DFT results

## HBr-modified a-HfO2 (0.8 HBr per nm² added to the bare surface), recoil ejection of Br from the surface, outermost Br atom with 1 Br-Hf bond to the surface, 5.534 eV recoil along the outward surface normal, 1.19 nm² cell, 0 K, single trajectory
r²SCAN molecular dynamics results
remark: the fragment may still share charge with the slab where its flight was stopped; a learned potential made the glass
magnetic moment within the Br's atomic spheres (at 14.8 fs): 0.00 μB
magnetic moment within the Br's atomic spheres (at 29.8 fs): 0.00 μB
magnetic moment within the Br's atomic spheres (at 47.8 fs): 0.00 μB
magnetic moment within the Br's atomic spheres (at 65.8 fs): 0.00 μB
magnetic moment within the Br's atomic spheres (at 86.8 fs): 0.00 μB
magnetic moment within the Br's atomic spheres (at 110.8 fs): 0.15 μB

## Br-modified Ru(0001) (1.3 Br nm⁻² added to the bare surface), recoil ejection of Br from the surface, outermost Br atom with 3 Br-Ru bonds to the surface, 3.94 eV recoil along the outward surface normal, 0.76 nm² cell, 0 K, single trajectory
r²SCAN molecular dynamics results
magnetic moment within the Br's atomic spheres (at 17.17 fs): 0.00 μB
magnetic moment within the Br's atomic spheres (at 37.62 fs): 0.00 μB
magnetic moment within the Br's atomic spheres (at 62.57 fs): 0.00 μB
magnetic moment within the Br's atomic spheres (at 88.28 fs): 0.00 μB
magnetic moment within the Br's atomic spheres (at 124.07 fs): 0.33 μB